Calculations on SnYZn (space group P6$_3$/mmc) with r2SCAN yield an energy of formation of -0.69 eV per atom.
Calculations on CaNiAlSi2 (space group I-4m2) with r2SCAN yield a permittivity at 633 nm (ε1) of 6.6 and a permittivity at 633 nm (ε2) of 16.
With r2SCAN, we obtain for CuNi$_9$Sc$_2$ (space group P4/mmm) a site moments (Sc) of -0.09 μB and a site moments (Cu) of 0.07 μB.
With r2SCAN, we obtain for Ag$_2$BaInPd (space group Imm2) an elastic constant (C44) of 19.5 GPa, an elastic constant (C55) of 18.5 GPa and an elastic constant (C66) of 8.6 GPa.
Calculations on Rb$_2$Te$_4$U (space group I4/mmm) with r²SCAN+rVV10 yield a calculated band gap of 0.00 eV.
With r²SCAN+rVV10, we obtain for Br$_4$LaNa (space group P2/c) an energy of formation of -2.06 eV per atom.
Calculations on Hf$_2$NTaZr (space group P4/mmm) with r2SCAN yield an elastic constant (C11) of 274 GPa, an elastic constant (C12) of 129 GPa, an elastic constant (C13) of 116 GPa, an elastic constant (C33) of 273 GPa, an elastic constant (C44) of 116 GPa and an elastic constant (C66) of 116 GPa.
With r2SCAN, we obtain for InNTi$_3$ (space group Cmcm) a states at the Fermi level of 0.66 per eV per atom.
With r2SCAN, we obtain for BCrV (space group Cmcm) a net moment of 0.00 μB per atom.
Calculations on C$_{11}$H$_{17}$N$_5$O (space group P$\bar{1}$) with r²SCAN+SOC yield a r2SCAN gap with the coupling of 4.92 eV.
Calculations on CaO$_6$PbTi$_2$ (space group Amm2) with r2SCAN yield an electrons per atom (filled shells, Pb 6s) of 1.8, a band centre from the valence band top (filled shells, Pb 6s) of -5.19 eV, an electrons per atom (filled shells, Pb 6p) of 0.9, a band centre from the valence band top (filled shells, Pb 6p) of -3.18 eV, an electrons per atom (filled shells, Ti 3d) of 2.0 and a band centre from the valence band top (filled shells, Ti 3d) of -3.26 eV.
With r²SCAN+U, we obtain for CoGeNiO$_4$ (space group Imma) a quadrupole coupling size (Co) of 115 MHz, a highest NQR line (Co) of 24.5 MHz, a field gradient Vzz (Ge) of -0.154 ×10²¹ V/m², a field gradient's asymmetry (Ge) of 0.80, a quadrupole coupling size (Ge) of 0.729 MHz and a highest NQR line (Ge) of 0.115 MHz.